Relaxed structures from a DFT study of Ru(EtCp)2 adsorbed on bare α-Al2O3(0001)

They can include metastable forms and reference structures, such as a clean host or a free molecule. Learned potentials proposed many of the starting structures, and made any amorphous part.

A slab (Al56C14H18O84Ru), relaxed in r2SCAN+rVV10 with the first 35 atoms held:
173
Lattice="12.5758 0 0 -6.2879 10.891 0 0 0 31" pbc="T T F"
Al 0.001 0 5
Al 8.085 1.556 5
Al 3.594 3.112 5
Al -0.897 4.668 5
Al 7.187 6.224 5
Al 2.696 7.78 5
Al -1.796 9.335 5
O 11.002 0.59 5.137
O 1.299 1.069 5.137
O 3.871 1.453 5.137
O 6.511 2.146 5.137
O 9.383 2.625 5.137
O -0.621 3.009 5.137
O 2.019 3.702 5.137
O 4.892 4.181 5.137
O 7.464 4.565 5.137
O -2.472 5.258 5.137
O 0.401 5.737 5.137
O 2.972 6.121 5.137
O 5.612 6.814 5.137
O -4.091 7.293 5.137
O -1.519 7.677 5.137
O 1.121 8.369 5.137
O 3.994 8.848 5.137
O 6.565 9.233 5.137
O -3.37 9.925 5.137
O -0.498 10.404 5.137
O 2.074 10.789 5.137
Al 5.391 1.038 6.002
Al 0.899 2.594 6.002
Al 8.984 4.149 6.002
Al 4.492 5.705 6.002
Al 0.001 7.261 6.002
Al -4.49 8.817 6.002
Al 3.594 10.373 6.002
Al 2.698 0.52 6.283
Al 10.779 2.074 6.283
Al 6.287 3.628 6.285
Al 1.799 5.187 6.285
Al -2.693 6.743 6.283
Al 5.389 8.299 6.285
Al 0.899 9.856 6.283
O 4.272 0.062 7.277
O 6.79 0.561 7.271
O 9.594 0.937 7.279
O -0.214 1.621 7.28
O 2.295 2.12 7.278
O 5.102 2.494 7.279
O 7.875 3.18 7.275
O 10.39 3.676 7.284
O 0.611 4.048 7.283
O 3.379 4.725 7.29
O 5.896 5.227 7.289
O 8.696 5.604 7.287
O -1.114 6.283 7.284
O 1.406 6.782 7.285
O 4.206 7.152 7.282
O 6.971 7.841 7.286
O -3.089 8.341 7.281
O -0.285 8.705 7.273
O 2.481 9.396 7.281
O 4.996 9.895 7.281
O -4.783 10.271 7.285
Al 12.569 0.005 8.177
Al 8.077 1.557 8.164
Al 3.594 3.101 8.185
Al -0.893 4.671 8.181
Al 7.187 6.225 8.184
Al 2.7 7.78 8.177
Al -1.787 9.338 8.165
Al 5.391 1.037 8.615
Al 0.903 2.595 8.568
Al 8.982 4.148 8.57
Al 4.493 5.696 8.581
Al 0.004 7.264 8.583
Al -4.489 8.823 8.574
Al 3.588 10.373 8.595
O 6.699 2.045 9.45
O -0.678 10.284 9.44
O 8.358 0.11 9.459
O 11.182 0.478 9.466
O 1.115 0.991 9.49
O 3.867 1.676 9.453
O 9.202 2.543 9.478
O -0.596 3.211 9.491
O 2.178 3.581 9.497
O 4.71 4.085 9.499
O 7.488 4.768 9.498
O -2.307 5.14 9.492
O 0.214 5.648 9.482
O 2.992 6.321 9.491
O 5.78 6.691 9.491
O 8.298 7.213 9.488
O -1.504 7.881 9.479
O 1.294 8.256 9.485
O 3.809 8.746 9.47
O 6.582 9.439 9.488
O -3.2 9.813 9.476
Al 2.728 0.527 10.468
Al 10.767 2.062 10.472
Al 6.277 3.591 10.496
Al 1.805 5.185 10.486
Al -2.688 6.76 10.477
Al 5.38 8.306 10.48
Al 0.887 9.879 10.472
Al 8.052 1.533 10.731
Al -1.774 9.373 10.736
Al 12.574 0.001 10.759
Al 3.627 3.08 10.784
Al -0.895 4.674 10.766
Al 7.18 6.218 10.769
Al 2.694 7.798 10.757
O 4.137 0.011 11.573
O 6.916 0.454 11.601
O 9.583 1.132 11.597
O -0.413 1.519 11.625
O 2.469 1.998 11.629
Al 0.888 2.599 11.603
O 5.131 2.637 11.645
O 7.695 3.07 11.613
O -2.013 3.554 11.618
Al 8.989 4.158 11.624
O 0.622 4.266 11.627
O 3.199 4.62 11.629
O 6.067 5.101 11.636
O 8.71 5.825 11.625
O -1.299 6.199 11.627
O 1.583 6.681 11.631
O 4.21 7.371 11.632
O 6.78 7.748 11.625
O -2.898 8.252 11.619
O -0.274 8.928 11.634
O 2.303 9.326 11.615
O 5.16 9.79 11.622
O -4.758 10.483 11.617
Al 4.49 5.704 11.69
Al 0.003 7.265 11.742
Al -4.491 8.818 11.674
Al 3.599 10.383 11.901
Al 5.39 1.018 12.219
H 7.274 1.991 13.265
H 2.747 0.931 13.448
H -2.198 9.492 13.438
H 1.392 9.992 13.661
H 9.809 0.542 13.833
H 3.8 9.635 14.035
H -1.635 7.322 14.237
C 3.154 0.439 14.319
C 6.939 1.758 14.266
H -0.134 8.262 14.335
C -2.421 10.081 14.31
C 3.317 10.539 14.442
C 1.812 10.318 14.616
H 5.814 3.619 14.764
C -0.839 7.652 14.909
C 7.36 0.642 15.075
C 6.242 2.688 15.101
Ru 5.171 0.765 15.152
H -0.315 6.767 15.272
H 1.651 9.509 15.334
H 3.835 10.729 15.384
C -2.084 9.729 15.643
C 3.049 0.859 15.672
H 2.576 1.765 16.022
C -1.403 8.466 16.072
C 6.932 0.916 16.407
C 6.237 2.168 16.424
C -2.581 10.777 16.486
H -2.134 7.854 16.615
H -0.613 8.699 16.793
H 7.075 0.261 17.255
H 5.772 2.623 17.285
H -2.462 10.826 17.56
